DFT results

Calculations on Ir2Pt3P10 (space group #14) with r²SCAN yield a LTC in the direction of easiest heat flow at 300 K from the phonon Boltzmann equation at the r2SCAN level of 50.23 W/mK.
Calculations on CrSiP2ON5 (space group #8) (temperature: 300, grain: 20) with r²SCAN (remark: without scattering by spins) yield a LTC in the direction of easiest heat flow at 300 K from the phonon Boltzmann equation at the r2SCAN level of 84.58 W/mK, a r2SCAN-BTE orientationally averaged lattice thermal conductivity at 300 K in the isotopically pure limit of 59.03 W/mK, a r2SCAN-BTE κ_l ∥ a at 300 K of 33.33 W/mK, a lattice thermal conductivity along the b axis at 300 K (BTE, r2SCAN) of 84.58 W/mK and a lattice contribution to the c-axis thermal conductivity at 300 K from Boltzmann transport theory at the r2SCAN level of 57.64 W/mK.
Calculations on CaPt3O6 (space group C2/m) with r²SCAN yield a LTC in the direction of easiest heat flow at 300 K from the phonon Boltzmann equation at the r2SCAN level of 26.75 W/mK and a phonon thermal conductivity divided by linear expansion coefficient at 300 K from r2SCAN of 2.86 MW/m.
With r2SCAN+rVV10, we obtain for CaLa2Te4 (space group I-42d) a LTC in the direction of easiest heat flow at 300 K from the phonon Boltzmann equation at the r2SCAN level of 1.01 W/mK.
Calculations on Zn2SnSiP4 (space group I-4) (temperature: 300) with r2SCAN+rVV10 yield a LTC in the direction of easiest heat flow at 300 K from the phonon Boltzmann equation at the r2SCAN level of 30.39 W/mK, a r2SCAN-BTE orientationally averaged lattice thermal conductivity at 300 K in the isotopically pure limit of 31.28 W/mK, a four-phonon contribution to the total scattering rate of heat-carrying phonons at 300 K (BTE, r2SCAN) of 8.0 %, a thermal-conductivity-weighted median phonon mean free path at 300 K from r2SCAN BTE calculations of 503.6 nm, a r2SCAN-BTE κ_l ∥ a at 300 K of 30.39 W/mK and a lattice thermal conductivity along the b axis at 300 K (BTE, r2SCAN) of 30.39 W/mK.
With r²SCAN, we obtain for LaNb7O19 (space group #1) (temperature: 300) a LTC in the direction of easiest heat flow at 300 K from the phonon Boltzmann equation at the r2SCAN level of 4.06 W/mK, a r2SCAN-BTE orientationally averaged lattice thermal conductivity at 300 K in the isotopically pure limit of 2.68 W/mK, a four-phonon contribution to the total scattering rate of heat-carrying phonons at 300 K (BTE, r2SCAN) of 8.9 %, a thermal-conductivity-weighted median phonon mean free path at 300 K from r2SCAN BTE calculations of 9.4 nm, a r2SCAN-BTE κ_l ∥ a at 300 K of 1.83 W/mK and a lattice thermal conductivity along the b axis at 300 K (BTE, r2SCAN) of 4.06 W/mK.
Calculations on calcium hafnium oxide (CaHfO3) (space group #148) (temperature: 300) with r²SCAN yield a LTC in the direction of easiest heat flow at 300 K from the phonon Boltzmann equation at the r2SCAN level of 10.51 W/mK, a r2SCAN-BTE orientationally averaged lattice thermal conductivity at 300 K in the isotopically pure limit of 9.73 W/mK, a four-phonon contribution to the total scattering rate of heat-carrying phonons at 300 K (BTE, r2SCAN) of 3.4 %, a thermal-conductivity-weighted median phonon mean free path at 300 K from r2SCAN BTE calculations of 83.8 nm, a r2SCAN-BTE κ_l ∥ a at 300 K of 10.51 W/mK and a lattice thermal conductivity along the b axis at 300 K (BTE, r2SCAN) of 10.51 W/mK.
Calculations on Y2ThSi12O4 (space group #166) (temperature: 300) with r²SCAN yield a LTC in the direction of easiest heat flow at 300 K from the phonon Boltzmann equation at the r2SCAN level of 24.07 W/mK, a r2SCAN-BTE orientationally averaged lattice thermal conductivity at 300 K in the isotopically pure limit of 19.17 W/mK, a four-phonon contribution to the total scattering rate of heat-carrying phonons at 300 K (BTE, r2SCAN) of 5.7 %, a thermal-conductivity-weighted median phonon mean free path at 300 K from r2SCAN BTE calculations of 40.7 nm, a r2SCAN-BTE κ_l ∥ a at 300 K of 24.07 W/mK and a lattice thermal conductivity along the b axis at 300 K (BTE, r2SCAN) of 24.07 W/mK.
Calculations on TiTaIrPtGe2 (space group #160) with r²SCAN yield a LTC in the direction of easiest heat flow at 300 K from the phonon Boltzmann equation at the r2SCAN level of 23.12 W/mK.
With r²SCAN, we obtain for c-boron nitride (temperature: 300) a LTC in the direction of easiest heat flow at 300 K from the phonon Boltzmann equation at the r2SCAN level of 849.76 W/mK, a r2SCAN-BTE orientationally averaged lattice thermal conductivity at 300 K in the isotopically pure limit of 1880.78 W/mK, a four-phonon contribution to the total scattering rate of heat-carrying phonons at 300 K (BTE, r2SCAN) of 1.0 %, a thermal-conductivity-weighted median phonon mean free path at 300 K from r2SCAN BTE calculations of 316.6 nm, a r2SCAN-BTE κ_l ∥ a at 300 K of 849.76 W/mK and a lattice thermal conductivity along the b axis at 300 K (BTE, r2SCAN) of 849.76 W/mK. In experiments on it, the thermal conductivity is 6 W/(cm K) (cubic, 300 K).
Calculations on CuAu3Ga3AlTe8 (space group P-4) (temperature: 300) with r2SCAN+rVV10 yield a LTC in the direction of easiest heat flow at 300 K from the phonon Boltzmann equation at the r2SCAN level of 0.47 W/mK, a r2SCAN-BTE orientationally averaged lattice thermal conductivity at 300 K in the isotopically pure limit of 0.46 W/mK, a four-phonon contribution to the total scattering rate of heat-carrying phonons at 300 K (BTE, r2SCAN) of 31.2 %, a thermal-conductivity-weighted median phonon mean free path at 300 K from r2SCAN BTE calculations of 5.6 nm, a r2SCAN-BTE κ_l ∥ a at 300 K of 0.47 W/mK and a lattice thermal conductivity along the b axis at 300 K (BTE, r2SCAN) of 0.47 W/mK.
Calculations on MgZn2O3 (space group #156) (temperature: 300) with r²SCAN yield a LTC in the direction of easiest heat flow at 300 K from the phonon Boltzmann equation at the r2SCAN level of 40.50 W/mK, a r2SCAN-BTE orientationally averaged lattice thermal conductivity at 300 K in the isotopically pure limit of 39.73 W/mK, a four-phonon contribution to the total scattering rate of heat-carrying phonons at 300 K (BTE, r2SCAN) of 7.4 %, a thermal-conductivity-weighted median phonon mean free path at 300 K from r2SCAN BTE calculations of 76.4 nm, a r2SCAN-BTE κ_l ∥ a at 300 K of 40.50 W/mK and a lattice thermal conductivity along the b axis at 300 K (BTE, r2SCAN) of 40.50 W/mK.
With r2SCAN+rVV10, we obtain for Fe3RuS8 (space group #148) (temperature: 300) a LTC in the direction of easiest heat flow at 300 K from the phonon Boltzmann equation at the r2SCAN level of 32.97 W/mK, a r2SCAN-BTE orientationally averaged lattice thermal conductivity at 300 K in the isotopically pure limit of 35.91 W/mK, a four-phonon contribution to the total scattering rate of heat-carrying phonons at 300 K (BTE, r2SCAN) of 4.0 %, a thermal-conductivity-weighted median phonon mean free path at 300 K from r2SCAN BTE calculations of 60.5 nm, a r2SCAN-BTE κ_l ∥ a at 300 K of 32.84 W/mK and a lattice thermal conductivity along the b axis at 300 K (BTE, r2SCAN) of 32.84 W/mK.
With r²SCAN, we obtain for NaCuSb2 (space group #33) (temperature: 300) a LTC in the direction of easiest heat flow at 300 K from the phonon Boltzmann equation at the r2SCAN level of 1.21 W/mK, a r2SCAN-BTE orientationally averaged lattice thermal conductivity at 300 K in the isotopically pure limit of 1.02 W/mK, a four-phonon contribution to the total scattering rate of heat-carrying phonons at 300 K (BTE, r2SCAN) of 6.8 %, a thermal-conductivity-weighted median phonon mean free path at 300 K from r2SCAN BTE calculations of 19.8 nm, a r2SCAN-BTE κ_l ∥ a at 300 K of 0.79 W/mK and a lattice thermal conductivity along the b axis at 300 K (BTE, r2SCAN) of 1.05 W/mK.
Calculations on magnesium monosulfide (MgS) (space group #136) (temperature: 300) with r²SCAN yield a LTC in the direction of easiest heat flow at 300 K from the phonon Boltzmann equation at the r2SCAN level of 25.97 W/mK, a r2SCAN-BTE orientationally averaged lattice thermal conductivity at 300 K in the isotopically pure limit of 21.56 W/mK, a four-phonon contribution to the total scattering rate of heat-carrying phonons at 300 K (BTE, r2SCAN) of 12.3 %, a thermal-conductivity-weighted median phonon mean free path at 300 K from r2SCAN BTE calculations of 55.5 nm, a r2SCAN-BTE κ_l ∥ a at 300 K of 18.25 W/mK and a lattice thermal conductivity along the b axis at 300 K (BTE, r2SCAN) of 18.25 W/mK.
With r²SCAN, we obtain for Ba3AlN3 (space group #14) (temperature: 300) a LTC in the direction of easiest heat flow at 300 K from the phonon Boltzmann equation at the r2SCAN level of 2.02 W/mK, a r2SCAN-BTE orientationally averaged lattice thermal conductivity at 300 K in the isotopically pure limit of 1.73 W/mK, a four-phonon contribution to the total scattering rate of heat-carrying phonons at 300 K (BTE, r2SCAN) of 6.3 %, a thermal-conductivity-weighted median phonon mean free path at 300 K from r2SCAN BTE calculations of 23.7 nm, a r2SCAN-BTE κ_l ∥ a at 300 K of 1.41 W/mK and a lattice thermal conductivity along the b axis at 300 K (BTE, r2SCAN) of 1.80 W/mK.